Within r²SCAN+U, orthorhombic Cu1 Ni3 O6 [Cmmm] is found to have an average volume per atom of 9.5 Å³/atom.